DFT-r2SCAN predicts that a Se_As center in luzonite Cu3AsS4 (substituted fraction x = 1/4) has a unit-cell edge length a of 5.278 Å, a c-axis lattice parameter of 10.53 Å, an average distance from the dopant site to its 4 nearest neighbors of 2.415 Å and a change in average atomic volume of 1.146 %. r²SCAN+rVV10 predicts that a Ru_Sb center (site 2 of 2) in GST124 (GeSb2Te4) [R3m] (substituted fraction x = 1/8) has a unit-cell edge length a of 4.187 Å, a c-axis lattice parameter of 42.19 Å, an average distance from the dopant site to its 6 nearest neighbors of 2.718 Å and a change in average atomic volume of -3.260 %. DFT-r2SCAN gives a Ga_Si center (site 2 of 3) in ordered Sn0.1875Si0.3125Ge0.5 [I-4] (substituted fraction x = 1/10) a unit-cell edge length a of 5.750 Å, a c-axis lattice parameter of 23.13 Å, an average distance from the dopant site to its 4 nearest neighbors of 2.455 Å and a change in average atomic volume of 0.522 %. DFT-r2SCAN gives ZnTa [P4/nmm] a unit-cell edge length a of 3.413 Å, a c-axis lattice parameter of 5.693 Å, a ρ of 12.34 g/cm³, an average distance from each atom to its closest neighbor of 2.757 Å and an average bond length from Ta to its 10 closest atoms of 2.808 Å. DFT-PBEsol gives Fe4Co2PdNi [P4mm] a unit-cell edge length a of 2.671 Å and a c-axis lattice parameter of 12.92 Å. DFT-HSE06 predicts that a Cd_Ti center in geikielite (magnesium metatitanate) (25% Cd substitution) has a unit-cell edge length a of 5.106 Å, a c-axis lattice parameter of 14.15 Å and a change in average atomic volume of 4.570 %. DFT-r2SCAN gives a C_N center (site 1 of 2) in Hf2YN3 [C2/m] (substituted fraction x = 1/15) a unit-cell edge length a of 5.692 Å, a lattice parameter b of 9.862 Å, a c-axis lattice parameter of 3.264 Å, an average distance from the dopant site to its 6 nearest neighbors of 2.301 Å and a change in average atomic volume of 0.685 %. DFT-r2SCAN gives BiCd2NaKSb [Cm] a unit-cell edge length a of 8.483 Å, a lattice parameter b of 4.904 Å, a c-axis lattice parameter of 8.880 Å, a ρ of 5.553 g/cm³, an average distance from each atom to its closest neighbor of 3.073 Å and an average bond length from Cd to its 7 closest atoms of 3.091 Å. DFT-r2SCAN gives ZrScMg [P4/nmm] a unit-cell edge length a of 3.236 Å, a c-axis lattice parameter of 13.41 Å, a ρ of 3.796 g/cm³, an average distance from each atom to its closest neighbor of 3.153 Å and a minimum atomic pair distance r_min of 3.116 Å. DFT-r2SCAN predicts that OsPbO3 [I4_1/amd] has a unit-cell edge length a of 7.291 Å and a c-axis lattice parameter of 10.31 Å. DFT-r2SCAN gives Au6La [C2/c] a unit-cell edge length a of 7.900 Å, a lattice parameter b of 7.929 Å, a c-axis lattice parameter of 9.124 Å, a ρ of 15.59 g/cm³, an average distance from each atom to its closest neighbor of 2.834 Å and an interaxial angle β in the conventional cell of 99.96 °. DFT-r2SCAN predicts that SrPd6Si4 [P-6m2] has a unit-cell edge length a of 7.053 Å and a c-axis lattice parameter of 4.015 Å. rVV10 gives Pd3Zr2Te10 [P-1] a unit-cell edge length a of 4.061 Å, a lattice parameter b of 9.038 Å and a c-axis lattice parameter of 12.30 Å. DFT-r2SCAN gives Ag5ScY4 [P4/mmm] a unit-cell edge length a of 3.551 Å, a c-axis lattice parameter of 18.23 Å, a ρ of 6.790 g/cm³, an average distance from each atom to its closest neighbor of 3.079 Å and a minimum atomic pair distance r_min of 2.970 Å. DFT-r2SCAN predicts that Fe3Co3Ni [I4mm] has a unit-cell edge length a of 2.481 Å, a c-axis lattice parameter of 25.53 Å, a ρ of 8.517 g/cm³, an average distance from each atom to its closest neighbor of 2.472 Å and a minimum atomic pair distance r_min of 2.458 Å. DFT-r2SCAN predicts that a Ba_Ca center in ordered Sr0.5Ca0.5N2 [C2] (25% Ba substitution) has a unit-cell edge length a of 6.599 Å, a lattice parameter b of 4.118 Å, a c-axis lattice parameter of 6.757 Å, an average distance from the dopant site to its 10 nearest neighbors of 2.779 Å and a change in average atomic volume of 5.835 %. DFT-r2SCAN gives In2AgSc3 [P-3m1] a unit-cell edge length a of 4.964 Å and a c-axis lattice parameter of 12.17 Å. DFT-r2SCAN predicts that Ag substituting for Ca in Ca2TeF2 [I4/mmm] (1 in 10) has a unit-cell edge length a of 3.957 Å, a c-axis lattice parameter of 12.77 Å, an average distance from the dopant site to its 4 nearest neighbors of 2.896 Å and a change in average atomic volume of 2.507 %. DFT-r2SCAN predicts that Si substituting for Al (site 4 of 4) in Al3P2As [P-4m2] (1 in 24) has a unit-cell edge length a of 3.917 Å, a c-axis lattice parameter of 16.57 Å, an average distance from the dopant site to its 4 nearest neighbors of 2.388 Å and a change in average atomic volume of -0.545 %. DFT-r2SCAN predicts that C substituting for N in Sc3N2 [P-3m1] (1 in 14) has a unit-cell edge length a of 3.219 Å, a c-axis lattice parameter of 7.943 Å, an average distance from the dopant site to its 6 nearest neighbors of 2.250 Å and a change in average atomic volume of 0.800 %. DFT-r2SCAN gives K substituting for Ba in BaRhIrSn2 [I-4m2] (1 in 5) a unit-cell edge length a of 4.466 Å, a c-axis lattice parameter of 12.05 Å, an average distance from the dopant site to its 16 nearest neighbors of 3.661 Å and a change in average atomic volume of -0.727 %. DFT-r2SCAN predicts that a P_S center in Zn2Mg2STe3 [Pm] (substituted fraction x = 1/4) has a unit-cell edge length a of 7.082 Å, a lattice parameter b of 4.256 Å, a c-axis lattice parameter of 7.553 Å, an average distance from the dopant site to its 4 nearest neighbors of 2.390 Å and a change in average atomic volume of 0.096 %. DFT-r2SCAN predicts that a Cl_Se center (site 2 of 2) in Pb6SSe3Te2 [C2/m] (16.7% Cl substitution) has a unit-cell edge length a of 7.613 Å, a lattice parameter b of 13.31 Å, a c-axis lattice parameter of 7.756 Å, an average distance from the dopant site to its 6 nearest neighbors of 3.222 Å and a change in average atomic volume of 0.481 %. DFT-r2SCAN gives a Te_P center (site 3 of 4) in AlIn5P4As2 [Pm] (substituted fraction x = 1/16) a unit-cell edge length a of 5.947 Å, a lattice parameter b of 4.196 Å, a c-axis lattice parameter of 12.57 Å, an average distance from the dopant site to its 4 nearest neighbors of 2.865 Å and a change in average atomic volume of 1.957 %.